DFT results

Q: What does rev-vdW-DF2//r2SCAN+rVV10 give for the reconstructed clean β-Si3N4(0001) surface after replacement of 1.3 N atoms per nm² with 3 Cl each (surface area of 1.50 nm² per cell) (remark: a rebuilt layer, which a real surface needn't reach)?
A: The ΔE_vac vs. the unmodified surface (referenced to the potential deep in the slab) is 0.25 eV.

Task: estimate the HSE06 on r2SCAN+rVV10 geometries result for layered hexagonal (held flat) Al0.75Sc0.25N with Zn on 18.8% of the cation sites and compensating vacancies on 6.25% of the N sites (stress-free, one quasi-random Al27Sc12Zn9N45 cell) (remark: not checked against measurements).
Answer: energy referenced to the wurtzite polymorph 52.4 meV per formula unit

Task: estimate the rev-vdW-DF2 result for the reaction CH2CN* + O* → CHCN* + OH* on the Co(0001) surface.
Answer: r(C···H) of the scissile bond in the transition structure 1.47 Å, length of the forming H-O bond in the transition state 1.24 Å, magnitude of the imaginary frequency at the transition state in the rigid-slab approximation 1478 cm^-1, q_ads(TS), net Bader charge -1.65 e and ΔZPE‡ (forward) -0.15 eV

Q: What does rev-vdW-DF2//r2SCAN+rVV10 give for the etch step (*O)SiF3 + H2S(g) → *OH + SiF3(SH)(g) (H2S breaking the last Si-O back bond; once the site has reacted with 2 HF) on a-SiO2 surface with OH coverage of 4.1 nm⁻² (Si center with bond distances of 1.56, 1.57 and 1.57 Å to F and 1.60 Å to O before reaction, 1.60 Å bond cleaved, 1.45 nm² simulation cell) (remark: not checked against measurements; a better way to the gas may need less; one patch of a glass that a learned potential made; one site of one small amorphous model; the surface is metastable, as it has a lower form)?
A: The desorption energy E_des of the volatile product is 0.46 eV.

Q: What does DFT (r2SCAN) give for a Ga atom (bonded to 4 O; 2.69 Å from the defect) at interstitial H (charge -1; as a hydroxyl; nearest metals Zn at 2.5 Å, Ga at 2.7 Å, In at 2.9 Å, Ga at 3.3 Å and Ga at 3.6 Å) in amorphous InGaZnO4 of low density (5.24 g/cm³) (remark: not checked against measurements; a learned potential made the glass; metals trap two of the electrons, and in HSE06 such forms are almost never as stable as charge +1; includes a lasting rearrangement of the glass; without the cell's charged background, about 0.2 eV higher per unit of positive charge; with the core hole its sign may differ)?
A: The Ga 1s binding energy shift without final-state effects, relative to the Ga average in the defect-free film is -0.01 eV and the initial-state Ga 1s core-level binding energy shift relative to the same atom in the defect-free structure is -0.04 eV.

Q: What does rev-vdW-DF2 give for the reaction NbCl5* + SiCl3* → NbCl4* + SiCl4* on the Si-terminated NbSi2(10-12) surface (remark: the surface itself rearranges; a much lower path may exist; further bonds break past the saddle)?
A: The r(Nb···Cl) of the scissile bond in the transition structure is 2.64 Å, the length of the forming Cl-Si bond in the transition state is 2.70 Å, the magnitude of the imaginary frequency at the transition state in the rigid-slab approximation is 143 cm^-1, the q_ads(TS), net Bader charge is -1.70 e and the ΔZPE‡ (forward) is -0.02 eV.

Q: What does scalar-relativistic MP2 give for a pair of neutral La and Bi atoms in vacuum (b = 0 trajectory on the lowest electronic state found, as a function of relative translational energy) (remark: not checked against measurements; lacks spin-orbit coupling, which matters here)?
A: The distance of closest approach at 1 eV is 2.252 Å, the distance of closest approach at 3 eV is 2.159 Å, the distance of closest approach at 10 eV is 1.956 Å, the distance of closest approach at 30 eV is 1.693 Å and the distance of closest approach at 100 eV is 1.358 Å.

Task: estimate the LAK on r2SCAN geometries result for a Zn atom (bonded to 4 O; 3.49 Å from the defect) at an O vacancy holding two H (charge +2; as one H on metal and a hydroxyl; the missing O was bonded to 1 In, 1 Ga and 2 Zn; nearest metals Zn at 1.8 Å, Zn at 2.0 Å, Ga at 2.2 Å, In at 2.9 Å and Zn at 3.3 Å) in amorphous In-Ga-Zn oxide (In:Ga:Zn = 2:1:2) (remark: such values missed their lab check; a learned potential made the glass; the sign means little, as η is near 1).
Answer: QCC C_Q for Zn-67 -27.6 MHz

Q: What does RPBE//rev-vdW-DF2 give for the reaction CHCHCHC* + O* → CCHCHC* + OH* on the Ru(0001) surface?
A: The activation energy relative to the separately adsorbed reactants is 1.49 eV.

Task: estimate the PBE0-D3(BJ)//ωB97X-D3(BJ) result for the gas-phase addition MoOCl3 + H2 → MoH(OH)Cl3 (remark: not checked against measurements).
Answer: activation enthalpy at 298 K relative to the separated reactants on the doublet surface 146.8 kJ mol⁻¹

Task: estimate the optB88-vdW//rev-vdW-DF2 result for the (001) surface of Al3Ti (space group I4/mmm) (outer planes as cut: Al2/AlTi/Al2/AlTi at depths of 0.0/2.2/4.3/6.5 Å, axes: 3.8 × 3.8 × 8.6 Å) (remark: not checked against measurements).
Answer: workfunction 4.38 eV

Task: estimate the hybrid DFT (HSE06) result for Y3Cu4Sn4 (space group Immm, orthorhombic) (r²SCAN geometry, a < b < c setting).
Answer: G/A (ballistic) across (111) 0.258 ×10¹⁵ S/m²

Task: estimate the transition-state theory on optB88-vdW//r2SCAN+rVV10 result for the reaction C4H4N* + H2 → pyrrole + H* at a full inhibitor layer of pyrrole (bound by pyrrole → C4H4N* + ½ H2; 4.6 per nm²) on clean Mo(110) surface (1.54 nm² supercell, gas pressure 10 Pa) (remark: r2SCAN+rVV10 missed its lab check on layers' densities and losses).
Answer: Arrhenius desorption energy E_des of the gaseous product, T = 250 °C 0.59 eV and log10 of the rate coefficient for desorption of the gaseous product in s⁻¹ at 250 °C 9.9

Q: What does PBEsol (partly with r2SCAN force constants) + T-matrix and Boltzmann transport give for C on As's site in cubic BAs (space group F-43m) (charge -1, no free-carrier scattering, 1e20 defects/cm³) (remark: the same calculation in r2SCAN missed its lab check on dopants that give free carriers; from a small supercell, whose images affect the defect strongly)?
A: The lattice thermal conductivity (LTC) at T = 200 K is 294 W/m·K, the lattice thermal conductivity (LTC) at T = 400 K is 174 W/m·K and the lattice thermal conductivity (LTC) at T = 600 K is 133 W/m·K.

Q: What does optB88-vdW//r2SCAN+rVV10 give for tetrakis(dimethylamido)hafnium adsorbed on a full inhibitor layer of butanethiol (bound by BuSH → C4H9S* + ½ H2; 6.1 per nm²), less one molecule per cell, on clean Cu(111) surface (A = 1.48 nm² per cell) (remark: not checked against measurements)?
A: The molecular adsorption energy, E(surface + molecule) − E(surface) − E(molecule) is -0.94 eV.

Task: estimate the PBE0-D3(BJ)//ωB97X-D3(BJ) result for the gas-phase dissociative electron attachment e⁻ + NiF(dmap) → Ni(dmap)⁻ + F (dmap: 1-dimethylamino-2-propoxo) (remark: not checked against measurements; a ground state's spin is unsure).
Answer: thermochemical threshold at 0 K 4.88 eV

Q: What does DFT-PBEsol give for alumina (Al2O3) (space group R-3c, rhombohedral) (corundum structure, equibiaxial tensile strain in the (0001) plane, out-of-plane stress relaxed)?
A: The average in-plane true stress at 0.8% biaxial strain is 4.39 GPa, the average in-plane true stress at 2% biaxial strain is 10.5 GPa, the average in-plane true stress at 4% biaxial strain is 19.7 GPa, the average in-plane true stress at 6% biaxial strain is 27.6 GPa, the average in-plane true stress at 8% biaxial strain is 34.3 GPa and the average in-plane true stress at 10% biaxial strain is 39.9 GPa.

Q: What does HISS give for an O vacancy near the interface of HfO2/SiO2 on Si(001) (2.1 Å into the amorphous SiO2 from interface 2, the first interface of SiO2 with HfO2, at a site bonded to 2 Si, Fermi level at the VBM of Si, against O2 molecules) (remark: one site in one model; not checked against measurements)?
A: The formation energy (q = 0) is 5.53 eV.

Q: What does r2SCAN+rVV10//rev-vdW-DF2 give for the surface reaction SiICH2CHCH2_ads → SiCH2CHCH2_ads + I_ads on NiSi(111), Ni/Si termination (remark: not checked against measurements; the surface itself rearranges; a pose that displaces a surface atom is lower)?
A: The reaction energy E_rxn, non-interacting separate adsorbates is -0.39 eV.

Task: estimate the scalar-relativistic r2SCAN result for a free pair of neutral aluminum atoms (ΔE = E_pair − ΣE_atom, lowest electronic state identified) (remark: not checked against measurements).
Answer: E_int at R = 1.4 Å 12.49 eV, E_int at R = 1.5 Å 8.623 eV, E_int at R = 1.6 Å 5.639 eV, E_int at R = 1.8 Å 1.666 eV, E_int at R = 2 Å -0.420 eV and E_int at R = 2.2 Å -1.361 eV

Q: What does RPBE ΔSCF on r2SCAN+rVV10 geometries give for a Zr atom (bonded to 4 Cl, and to O of the surface) of intact adsorbed ZrCl4 on TiN(111), with a full layer of O in the places of the next N, and H on one O in three (coverage 1.08 per nm²) (remark: its lab check passed, but had no case like this; an idealized termination; its calibration, in a metal, may not carry over; less sure for a transition metal in a compound)?
A: The E_B(Zr 3d5/2) (E_F = 0, calibrated to one experimental line) is 181.39 eV.

Q: What does transition-state theory on RPBE//r2SCAN+rVV10 give for the ligand transfer F* + HCOOH → HCOO* + HF, which hands HCOO to a top Zn atom (originally bonded to 4 F and 1 O) on fluorinated wurtzite ZnO(10-10), with 11.9 F per nm² (1.34 nm² cell) (remark: r2SCAN+rVV10 missed its lab check on barriers; a lower path may exist; the products lie above the transition state; the surface is metastable, as it has a lower form)?
A: The log10(rate/s⁻¹) per free site, from the gas at 1 Torr and 250 °C is -4.8 and the log10(rate/s⁻¹) per free site, from the gas at 1 Torr and 350 °C is -4.0.

Q: What does PBE0-D3(BJ)/SMD//B3LYP-D4 with 12 explicit outer waters give for the loss of H⁺ and H2O from [Pb(H2O)6]²⁺ to give [Pb(OH)(H2O)4]⁺ in aqueous solution (remark: the same calculation in ωB97M-V/SMD missed its lab check; the method's mean absolute error on like measurements is 2.2 log units)?
A: The pKa value at 25 °C is 4.5.

Task: estimate the ωB97X-D3(BJ) result for an intermediate of the gas-phase reaction WCl5 + Si(OCH3)(OSiH3)3 → W(OSi(OSiH3)3)Cl4 + CH3Cl (doublet, whose only reacting bonds are the old W-Cl and the new W-O; second reactant: a molecular model of a methoxy group; surface modeled: silica).
Answer: S − ΣS(free reactants) at 298 K, 1 bar -177.4 J/(mol K), q_Hirshfeld (first reactant fragment) 0.13 e and integrated spin density on the atoms of reactant 1 0.01

Task: estimate the HSE06 on r2SCAN geometries result for an O atom (bonded to 3 In and 1 Zn at 2.00 to 2.20 Å) in amorphous In-Ga-Zn-O (In:Ga:Zn = 3:1:2) (melt-quench model no. 2, without defects) (remark: such values missed their lab check; a learned potential made the glass).
Answer: C_Q(¹⁷O) 0.54 MHz

Q: What does HSE06-D3(BJ)//r2SCAN+rVV10 give for the ligand transfer O* + COCl2 → O-COCl* + Cl*, which hands Cl to a top Ga atom (originally bonded to 3 O) on β-Ga2O3 (010), clean surface (surface area of 1.37 nm² per cell) (remark: not checked against measurements; the surface is metastable, as it has a lower form)?
A: The adsorption energy of the reactant in the initial state, negative when bound is -0.92 eV, the reaction energy relative to the separated reactants is -3.04 eV and the reaction energy from the separated reactants to the product, at the best site found is -3.90 eV.

Q: What does ωB97X-D3(BJ) give for the gas-phase oxidative addition Rh(Me-amd)(CO)2 + SiH4 → RhH(Me-amd)(SiH3)(CO)2 (Me-amd: N,N'-dimethylacetamidinate)?
A: The entropy of activation at 298 K and 1 bar (singlet pathway, from separated reactants) is -146.8 J/(mol K) and the ZPVE term in the enthalpy barrier for the singlet channel with respect to infinitely separated reactants is 3.1 kJ mol⁻¹.

Task: estimate the LAK on r2SCAN geometries result for InAs (F-43m) with O on 3.12% of the As sites (5.6×10²⁰ cm⁻³) (periodic array of neutral dopants, at the undoped r2SCAN+rVV10 lattice, no spin-orbit coupling) (remark: not checked against measurements).
Answer: theoretical undoped band-gap energy E_g0 0.593 eV

Task: estimate the hybrid DFT (HSE06) result for interstitial C next to interstitial C in C (space group Fd-3m) (charge +1, spin 1/2, about C2h symmetry, nucleus: C with 4 C at 1.33 to 1.54 Å, 1.33 Å from the atom with the most spin, mean of 4 alike).
Answer: isotropic HFCC for ¹³C -11.0 MHz, b(¹³C) (where A∥ = a + 2b) -2.16 MHz, spin density integrated over the atom's Voronoi cell 0.008 electrons, atomic s spin population ρ_s (PAW sphere) -0.001 electrons and p contribution to the site's PAW-sphere spin magnetisation 0.001 electrons

Q: What does rev-vdW-DF2 give for the dissociation of adsorbed CH3C to adsorbed CH3 and C on the Si termination of IrSi(011) (cell with b < a < c) (remark: not checked against measurements)?
A: The reaction energy E_rxn, non-interacting separate adsorbates is 0.51 eV.

Task: estimate the r2SCAN + harmonic transition-state theory result for a regular Si-Si bond near the interface of SiO2 on Si0.75Ge0.25(001) strained to Si (1.6 Å into the Si0.75Ge0.25 from interface 1, total charge 0, reaction: Si-Si + H2 → Si-H + H-Si) (remark: one path at one site in one model; the reactants have a lower arrangement; only H's modes are counted; no tunnelling; not checked against measurements).
Answer: forward-rate isotope ratio, H over D, at T = 125 °C 2.8 and forward-rate isotope ratio, H over D, at T = 400 °C 2.3

Q: What does a collision-limit estimate on ωB97M-V//PBE0-D3(BJ) give for the gas-phase reaction MoMe5 → MoMe4 + Me (remark: not checked against measurements)?
A: The common logarithm of an upper bound on the high-pressure-limit rate constant in s⁻¹ at 200 °C is 4.2, the common logarithm of an upper bound on the high-pressure-limit rate constant in s⁻¹ at 300 °C is 6.6 and the common logarithm of an upper bound on the high-pressure-limit rate constant in s⁻¹ at 400 °C is 8.3.